First-principles data

DFT (LDA) gives the (311) surface of ThS2 in Fm-3m (11.9 Å film) (remark: doubtful: it includes the strain energy of another functional's geometry) an E_surf of 1.12 J m⁻².
MACE-MPA-0 (machine-learned potential) predicts that VNiGa(11-20) surface in P-6m2, hexagonal (6.1 Å thick film) has an E_surf of 1.82 J m⁻².
DFT (r2SCAN) predicts that YWO4(010) surface in C2/c, monoclinic (5.5 Å thick film) has an E_surf of 0.87 J m⁻².
HSE12s+SOC predicts that Ca3Ag2(100) surface in P4/mbm, tetragonal (4.0 Å thick film) (remark: doubtful: it includes the strain energy of another functional's geometry) has an E_surf of 0.66 J m⁻².
PET-OMat-S (machine-learned potential) gives CaLa2P(11-20) surface in R-3m, rhombohedral (6.0 Å thick film) an E_surf of 0.65 J m⁻².
DFT (r2SCAN) gives BaCuCrTe3(010) surface in P2_1/m, monoclinic (10.5 Å thick film) an E_surf of 0.53 J m⁻².
hybrid DFT (HSE06) predicts that monoclinic Cu2SiS3(010) surface in Cc, monoclinic (5.5 Å thick film) (remark: doubtful: it includes the strain energy of another functional's geometry) has an E_surf of 0.44 J m⁻².
MACE-MPA-0 (machine-learned potential) predicts that RhBi4(110) surface in P4/nbm, tetragonal (13.3 Å thick film) has an E_surf of 0.45 J m⁻².
MACE-MPA-0 (machine-learned potential) gives a (100)-oriented surface of InTaO4 (indium tantalate) in Cmmm, orthorhombic (13.5 Å thick film) an E_surf of 1.66 J m⁻².
PET-MAD-S 1.6 (machine-learned potential) gives CsNaPo(100) surface in P4/nmm, tetragonal (10.7 Å thick film) an E_surf of 0.30 J m⁻².
DFT-PBEsol gives La2RuIr3(10-10) surface in P6_3/mmc, hexagonal (4.7 Å thick film) an E_surf of 1.72 J m⁻².
hybrid DFT (HSE06) gives PdAu3In(010) surface in Cmcm, orthorhombic (10.7 Å thick film) (remark: doubtful: it includes the strain energy of another functional's geometry) an E_surf of 0.99 J m⁻².